DFT results

CuAu-I Ga$_{0.5}$Al$_{0.5}$As, point defect Ag$_{\mathrm{Ga}}$, ordered alloy, elemental reference states for all atomic chemical potentials
functional: HSE06
remark: not checked against measurements
defect formation enthalpy with the Fermi energy at midgap: 2.35 eV
most stable charge state with the Fermi level at midgap: -2 e
charge-state +1 formation energy (E$_F$ at the VB maximum): 2.93 eV
charge-state 0 formation energy (E$_F$ at the VB maximum): 2.94 eV
charge-state -1 formation energy (E$_F$ at the VB maximum): 3.40 eV
charge-state -2 formation energy (E$_F$ at the VB maximum): 4.20 eV

N on O's site in a stack of monoclinic HfO2(001) between TaC(001) electrodes, 9.1 Å from the electrode's outer plane at interface 1, in the monoclinic HfO2, at a site bonded to 3 Hf, 7.5×10¹³ per cm²
functional: r2SCAN
remark: one site in one model; not checked against measurements
defect formation energy at the electrode Fermi level, referenced to N$_2$ and O$_2$ molecules: 2.97 eV

a free-standing (100) film of 5 cation layers cut from polar orthorhombic (Pca21) ZrO2, polar axis c, bare
functional: r2SCAN+rVV10
remark: not checked against measurements; it may have no barrier to the lower form; only metastable
surface energy (mean of both faces): 1.75 J/m2
ΔE vs. bulk monoclinic (P21/c): 596.7 meV per cation
excess energy over the most stable geometry identified for the same slab: 8 meV per cation
absolute difference in E$_{vac}$ between the top and bottom surfaces: 0.01 eV

the reaction CHNH2* → CNH2* + H* on Si-terminated Mo3Si(110)
functional: harmonic transition-state theory on rev-vdW-DF2
remark: this method missed its lab check on barriers
log10 of the forward rate constant in s⁻¹ at 200 °C: 4.1
log10 of the forward rate constant in s⁻¹ at 300 °C: 5.8
log10 of the forward rate constant in s⁻¹ at 400 °C: 6.9
log10(k$_{rev}$/s⁻¹) at 300 °C, per site at unit coverages: 9.8